Computed values

r²SCAN gives KSnH in No. 40 ((001)-plane biaxial strain: -2%) a lowest q = 0 optical phonon frequency ν_opt (minus sign if imaginary) of 19.10 1/cm.